[ωB97M-V/SMD//B3LYP-D4 with no outer waters and a literature proton hydration energy] aqueous half-reaction [Mn(HO2)(H2O)5]²⁺ + e⁻ ⇌ [Mn(HO2)(H2O)5]⁺, ligand, in any protonation state: peroxide (remark: this method missed its lab check; the method's mean absolute error on like measurements is 0.49 V; spin-contaminated): standard reduction potential vs SHE = 1.22 V
[transition-state theory on ωB97M-V//r2SCAN+rVV10] methylated amorphous SiO2 (a model of SiOCH), with 2.8 Si-CH3 and 1.4 OH per nm², reaction O-[C3H9Si]* + Ta(NMe2)5 → O-Ta(NMe2)4* + [C3H9Si]NMe2 (Ta(NMe2)5 = pentakis(dimethylamido)tantalum) at a full inhibitor layer of (dimethylamino)trimethylsilane (bound by SiMe3(NMe2) + H* → SiC3H9* + C2H7N; 0.7 per nm²), 1.45 nm² cell, gas at 10 Pa (remark: not checked against measurements; a higher saddle may lie on the way; from a constrained structure, not a true saddle; one patch of a glass that a learned potential made; the slab may have a lower form; with estimated vibrations): log10 of the rate constant of the reaction from the adsorbed state in s⁻¹ (250 °C) = -10.5
[DD-RSH-CAM] rutile SnO2, Ti interstitial (Ti_i) (remark: this charge state isn't settled): distance from the Ti atom to its nearest neighbour, O (charge +4) = 1.86 Å, distance from the Ti atom to its nearest neighbour, O (charge +3) = 1.89 Å
[r2SCAN+rVV10] clean Mo(110), inhibitor layer of trimethoxy(phenyl)silane (bound by SiPh(OMe)3 → SiC9H13O3* + ½ H2), simulation cell cross-section 1.54 nm² (remark: this method missed its lab check on layers' densities and losses): reaction energy per added molecule (from 0 to 0.7 per nm²) = -4.38 eV, reaction energy per added molecule (from 0.7 to 1.3 per nm²) = -4.01 eV, reaction energy per added molecule (from 1.3 to 2 per nm²) = -1.07 eV
[r2SCAN] a-InGaO (In:Ga = 3:1), Ga atom (bonded to 4 O; 3.99 Å from the defect) at an O vacancy holding one H (charge +1; as H on metal; the missing O was bonded to 3 In and 1 Ga; nearest metals Ga at 1.7 Å, In at 2.2 Å, In at 2.5 Å, Ga at 3.3 Å and In at 3.4 Å) (remark: such values missed their lab check; a learned potential made the glass): quadrupole coupling C_Q of ⁷¹Ga = 26.1 MHz, field-gradient asymmetry η = 0.59
[r2SCAN+rVV10] ZrO2 (polar orthorhombic Pca2₁) doped with Al on 6.25% of the cation sublattice and charge-balanced by vacancies on 1.56% of O sites, (111) film, 0% biaxial strain, one Zr30Al2O63 SQS: volume per cation site = 33.59 Å³, mean polar displacement of the anions from their fluorite sites = 0.223 Å, mean in-plane stress (positive if tensile) = -0.2 GPa
[transition-state theory on HSE06-D3(BJ)//r2SCAN+rVV10] clean Si(111) 2×2 surface with Si adatoms, reaction SiH2Cl2(g) → SiHCl2* + H* (dissociative adsorption; SiHCl2 goes to the Si adatom and H to the Si rest atom) at an adatom and the nearest rest atom (bare Si and bare Si), periodic surface cell, 1.54 nm² (remark: r2SCAN+rVV10 missed its lab check on barriers): log10 of the rate of crossing the barrier in s⁻¹ (from the gas at 1 Torr, per free site, 400 °C) = 1.0, log10 of the rate of crossing the barrier in s⁻¹ (from the gas at 1 Torr, per free site, 600 °C) = 1.3, log10 of the rate of crossing the barrier in s⁻¹ (from the gas at 1 Torr, per free site, 800 °C) = 1.5, log10 of the rate of crossing the barrier in s⁻¹ (from the gas at 1 Torr, per free site, 1000 °C) = 1.7, log10 of the rate constant of crossing the barrier in s⁻¹ (from the adsorbed state, 400 °C) = 8.0, log10 of the rate constant of crossing the barrier in s⁻¹ (from the adsorbed state, 600 °C) = 8.9
[PBEsol] monoclinic HfO2, space group P21/c, with Si substituted on 6.25% of the cation sublattice, film constrained in plane to the (111) net of the polar phase, biaxially strained by -1%, own lowest-energy orientation, alloy modeled by one Hf30Si2O64 SQS (remark: not checked against measurements; the monoclinic phase is strongly distorted): energy relative to the polar Pca21 film = -16.5 meV per formula unit